crystal	space group	functional	result
strontium magnesium fluoride (Sr₂Mg₃F₁₀)	C2/m, #12	r2SCAN	calculated bandgap energy 7.91 eV
Pt-Zn-Ga compound Pt₂ZnGa₄	R-3m, #166	r2SCAN	average Bader volume per Pt atom 23.3 Å³; average Bader volume per Zn atom 16.2 Å³; average Bader volume per Ga atom 15.4 Å³